PBE0-D3(BJ) on r2SCAN+rVV10 geometries run on hydrogenated amorphous silicon carbon nitride (SiCN:H) with 21 at.% H (model composition Si₄₆N₃₂C₂₆H₂₈), one Ar atom (remark: not checked against measurements; the glass is a bond-switching model) finished: solution energy at the lowest site (from the free gas, negative if bound, median over 5 cells) = -0.16 eV
DD-r2SCAN run on monoclinic HfO₂ in P2₁/c, monoclinic, substitutional Ir on the Hf site (Ir(Hf)), M_tot = 0 μ_B at q = -1, M_tot = 1 μ_B at q = -2 (remark: a lower electronic state was found; one charge is never the lowest (negative U); one vibration describes it poorly; the host also self-traps holes; from an extrapolated curve; such barriers missed their lab check, and real ones can be far lower) finished: classical capture barrier from the configuration-coordinate curves (hole capture at charge -2) = 1.73 eV
RPBE//r2SCAN+rVV10 run on bare Mo(110), reaction BuCCH → C6H9* + H* (by C-H scission; BuCCH = 1-hexyne), 1.12 nm² cell (remark: not checked against measurements) finished: reaction energy (from the separated reactants to the adsorbed products) = -2.85 eV
RPBE//rev-vdW-DF2 run on PF₂O(a) → PF₂(a) + O(a) on the Pt(111) facet finished: activation barrier from the adsorbed reactant = 2.23 eV
r2SCAN+rVV10 run on isolated W adatom on Ru(0001) under 1.5% biaxial tensile strain (remark: not checked against measurements) finished: hopping diffusion barrier in the easiest direction = 0.631 eV
transition-state theory on r2SCAN+rVV10 run on Cu₂O(100) with bridging OH at an areal density of 5.6/nm², standing in for copper's native oxide, reaction [C4H9S]* + Ru(tmm)(CO)3 → [C4H9S]Ru(tmm)(CO)2* + CO (Ru(tmm)(CO)3 = tricarbonyl(trimethylenemethane)ruthenium) at a full inhibitor layer of butanethiol (bound by BuSH + OH* → C4H9S* + H2O; 5.6 per nm²), less one molecule per cell,, in-plane cell area 1.43 nm², pressure of the gas 10 Pa (remark: not checked against measurements; from a constrained structure, not a true saddle; the final products' energy is unknown; with estimated vibrations) finished: log10 of the net rate per site in s⁻¹, ignoring competing reactions (150 °C) = -43.5, log10 of the net rate per site in s⁻¹, ignoring competing reactions (250 °C) = -35.4, log10 of the net rate per site in s⁻¹, ignoring competing reactions (350 °C) = -29.9
r2SCAN+rVV10 run on a free-standing (112) film of 12 cation layers cut from tetragonal (P42/nmc) ZrO2, indexed on a 3.6 × 3.6 × 5.2 Å cell, bare (remark: not checked against measurements) finished: surface stress along the cell's 5.08 Å edge (positive if tensile) = -2.19 N/m, surface stress perpendicular to the cell's 5.08 Å edge (positive if tensile) = 5.41 N/m, magnitude of the shear surface stress along the cell's 5.08 Å edge = 0.03 N/m
r2SCAN+rVV10 run on monolayer WS2, etch step Cl2(g) → Cl (held as an anion, near the surface but with no covalent bond to it) + Cl (on 1 S) (Cl2 breaking its Cl-Cl bond), 1.39 nm² cell (remark: not checked against measurements) finished: adsorption energy before reaction (negative if bound) = -0.25 eV, reaction energy (from the separated reactants to the product) = 1.14 eV
LAK + Boltzmann transport with a constant relaxation time run on Chevrel-phase YMo6S8 in R-3, r2SCAN structure (remark: the same calculation in r2SCAN missed its lab check on Hall coefficients for a constant mean free path; so anisotropic that a polycrystal's value can lie far from the mean) finished: ordinary weak-field Hall coefficient at 295 K (negative if electron-like) (field along a) = 13.9 ×10⁻¹⁰ m³/C, ordinary weak-field Hall coefficient at 295 K (negative if electron-like) (field along c) = 51.5 ×10⁻¹⁰ m³/C, ordinary weak-field Hall coefficient at 295 K (negative if electron-like) (averaged over directions) = 26.4 ×10⁻¹⁰ m³/C
PBEsol ΔSCF on r2SCAN+rVV10 geometries run on amorphous SiO₂ with a surface OH density of 4.1 nm⁻², Si atom (in C4H13N2Si; bonded to H and 2 N, and to O of the surface) of the adsorbed product of the step O-H* + SiH(NMe2)3 → O-SiH(NMe2)2* + HNMe2, adsorption density 0.69 nm⁻² (remark: not checked against measurements; one small patch, and a learned potential made the glass; the surface is metastable, as it has a lower form; the product may have lower forms) finished: core-level Si 2p3/2 binding-energy shift (relative to Si bonded to H and 3 N in gaseous SiH(NMe2)3) = 1.03 eV
CCSD(T)//ωB97X-D3(BJ) run on the gas-phase dissociative electron attachment e⁻ + AsH2(NMe2) → AsH2⁻ + NMe2 (remark: not checked against measurements) finished: thermochemical threshold energy at 0 K = 1.08 eV
r2SCAN+rVV10 run on W(CO)₆ on unpassivated, bare Ta(110), molecular adsorption, coverage 0.81 nm⁻² (remark: at best metastable, as a reacted form is lower in r2SCAN+rVV10) finished: shortest bond from adsorbate W to surface Ta = 2.80 Å, shortest bond from adsorbate C to surface Ta = 2.08 Å, shortest bond from adsorbate O to surface Ta = 2.18 Å, largest change in W-C bond length on adsorption = 0.338 Å, largest change in C-O bond length on adsorption = 0.255 Å
DD-RSH-CAM run on α-GeSe, substitutional Br on the Se site (Br(Se)) (remark: a charge may not be stable; a further charge may be stable; this method missed its lab check) finished: highest stable charge = 1 e, lowest stable charge = -1 e
HISS run on ZnGaInO₄ in P2/m, monoclinic, complex formed by substitutional N on the O site and an O vacancy (N(O)–V(O)), cation-ordered, O sites with 2 Ga + 2 Zn (mean 2.03 Å) and 3 In + 1 Zn (mean 2.12 Å) neighbours, moment 0 μB in charge state +3 and 1 μB in charge state +2 (remark: one charge is never the lowest (negative U); a lower electronic state was found; the pair isn't bound at some charges; one vibration describes it poorly; from an extrapolated curve; such values missed their lab check) finished: Huang Rhys factor (charge +2, from the geometry of charge +3) = 160
r2SCAN + T-matrix and Boltzmann transport run on BN in F-43m, Ta on B's site, neutral, 2 unpaired electrons, 1e20 defects/cm³ (remark: this method missed its lab check; leaves out scattering by the defect's spin or reorientation) finished: mean phonon-defect scattering rate from the force-constant change alone (3 THz) = 1.2 ns⁻¹, mean phonon-defect scattering rate from the force-constant change alone (4 THz) = 4.9 ns⁻¹, mean phonon-defect scattering rate from the force-constant change alone (6 THz) = 78 ns⁻¹, mean phonon-defect scattering rate from the force-constant change alone (8 THz) = 620 ns⁻¹, mean phonon-defect scattering rate from the force-constant change alone (12 THz) = 150 ns⁻¹, mean phonon-defect scattering rate from the force-constant change alone (16 THz) = 140 ns⁻¹
RPBE ΔSCF on r2SCAN+rVV10 geometries run on bare NiSi (010) substrate (Pnma axes, b < a, c), surface Ni atom (bonded to 5 Si, and to Cl of the adsorbate; level with the adsorbate-free surface's top heavy atom) beside intact adsorbed MoCl5, adsorption density 0.89 nm⁻² (remark: its lab check passed, but had no case like this; the thin slab distorts; the surface is metastable, as it has a lower form; partly dissociated, with a bond stretched by over 18%; at best metastable, as a reacted form is lower) finished: core-level Ni 2p3/2 binding-energy shift (relative to the substrate's own line) = -1.08 eV
PBE0-D3(BJ) run on gas-phase reaction Co(CO)2(NO)(PH3) → Co(CO)(NO)(PH3) + CO finished: Co-C distance to the leaving ligand in the reactant = 1.787 Å, total Wiberg-Mayer bond order to the leaving ligand = 0.72, relaxed force constant of the bond that breaks = 248 N/m, Bader charge on the leaving ligand in the reactant = -0.19 e, electronic dissociation energy to unrelaxed fragments = 182 kJ/mol
ωB97X-D3(BJ) run on gaseous BMe2(O2CH)⁺, doublet, cation of: (formato)dimethylborane finished: B-C distance (center to ligand) = 1.658 Å, B-O distance (center to ligand) = 1.530 Å, C-B-C angle = 98 degrees, smallest C-B-O angle = 118 degrees, largest C-B-O angle = 119 degrees, O-B-O angle = 85 degrees
LDA run on stack of α-In2Se3-type In2S3 (fourfold side down), α-In2Se3-type In2S3 (fourfold side up) and α-In2Se3-type In2S3 (fourfold side up) (bottom to top) in AbBcA BaCcB CbAaC stacking, registry given bottom first, anions in caps (remark: not checked against measurements; rough, as the gap is nearly or fully closed; a negative gap means that bands overlap) finished: calculated band gap = -0.15 eV
ωB97X-D3(BJ) run on gas-phase silylation Cu(dmap)2 + SiH4 → Cu(SiH3)(dmap) + Hdmap, Hdmap: 1-dimethylamino-2-propanol, dmap: 1-dimethylamino-2-propoxide finished: reaction entropy at 298 K and 1 bar = 75.2 J/(mol K), zero-point contribution to the reaction enthalpy = 7.5 kJ/mol
PBE0-D3(BJ) run on gas-phase reaction YCp2F → YCp2 + F finished: Y-F distance to the leaving ligand in the reactant = 2.009 Å, total Wiberg-Mayer bond order to the leaving ligand = 0.76, relaxed force constant of the bond that breaks = 271 N/m, Bader charge on the leaving ligand in the reactant = -0.79 e, electronic dissociation energy to unrelaxed fragments = 651 kJ/mol
CCSD(T)//ωB97X-D3(BJ) run on gas-phase dissociative ionization e⁻ + Ga(vinyl)3 → Ga(vinyl)2⁺ + C2H3 + 2 e⁻ (remark: not checked against measurements) finished: thermochemical threshold energy at 0 K = 9.80 eV
r²SCAN run on amorphous 3:1:2 indium-gallium-zinc oxide, O atom (bonded to 3 In and 1 Zn; 3.01 Å from the defect) at an O vacancy holding two H (charge +2; as one H on metal and a hydroxyl; the missing O was bonded to 2 In and 1 Ga; nearest metals In at 2.1 Å, In at 2.4 Å, Ga at 2.4 Å, Ga at 3.2 Å and Zn at 3.5 Å) (remark: not checked against measurements; a learned potential made the glass; without the cell's charged background, about 0.2 eV higher per unit of positive charge; with the core hole its sign may differ) finished: initial-state O 1s binding-energy shift (relative to its element's mean in the defect-free film) = 0.38 eV, initial-state O 1s binding-energy shift (relative to the same atom without the defect) = 0.10 eV
r²SCAN run on wurtzite ZnO in P63mc, Li on Zn's site next to S on O's site, charge -1 finished: Bader charge of Zn (mean over 2 atoms 3.9 Å from the defect's centre) = 1.26 e
r2SCAN+rVV10 run on unsupported AlN(100) film (NaCl structure, Fm-3m, 9 cation layers), unpassivated (remark: not checked against measurements) finished: spacing between cation layers 1 and 2 (counted from the surface, mean of both faces) = 1.981 Å, spacing between cation layers 2 and 3 (counted from the surface, mean of both faces) = 2.024 Å, spacing between cation layers 3 and 4 (counted from the surface, mean of both faces) = 2.015 Å, spacing between cation layers 4 and 5 (counted from the surface, mean of both faces) = 2.016 Å
RPBE on rescaled rev-vdW-DF2 geometries run on subsurface interstitial H under the ferromagnetic Ni(111) surface, 2.1 H/nm², most stable site at a depth of 2.15–4.3 Å (remark: the same calculation in rev-vdW-DF2 missed its lab check on pure metals) finished: absorption energy (H taken from gaseous ½ H2, negative if exothermic) = 0.28 eV, energy relative to H on the surface = 0.66 eV
r2SCAN+rVV10 run on magnesium and niobium co-doped tetragonal-phase ZrO₂ (P42/nmc), at 3.12% and 6.25% of cation sites, respectively, fully relaxed, single Zr₂₉Nb₂MgO₆₄ SQS (remark: not checked against measurements) finished: mean optical permittivity = 5.12
r²SCAN run on GaAs in F4̄3m, cubic, under equibiaxial tensile strain in the (111) plane, relaxed along the normal finished: strain normal to the plane (at 24% biaxial strain) = -7.4 %
PBEsol run on Al₀.₇₅Sc₀.₂₅N with 8.33% cation-site B doping in the layered-hexagonal (h-BN-type) phase, layers held planar, film constrained in plane to the (0001) net of the wurtzite phase, equibiaxial strain -1%, alloy modeled by one Al₃₂Sc₁₂B₄N₄₈ SQS (remark: not checked against measurements) finished: lattice constant a = 3.179 Å, lattice constant c = 4.587 Å
ωB97M(2)//PBE0-D3(BJ) run on gas-phase reaction IrCl(PF3)2 + H2 → IrH(PF3)2 + HCl (remark: not checked against measurements) finished: reaction enthalpy at 298 K = 123.1 kJ/mol
scalar-relativistic r2SCAN run on an isolated pair of neutral Ir and Hg atoms, lowest electronic state found, head-on collision, by centre-of-mass energy (remark: not checked against measurements) finished: distance of closest approach (at 300 eV) = 1.033 Å, distance of closest approach (at 1000 eV) = 0.788 Å, distance of closest approach (at 3000 eV) = 0.594 Å
LDA run on wurtzite AlN with Ca on 8.33% of the cation sites and Si on 8.33% of the cation sites, stress-free, one quasi-random Al40Ca4Si4N48 cell, lowest unconstrained path found for polarization reversal in 48 formula units (remark: not checked against measurements) finished: switching barrier = 79.0 meV per formula unit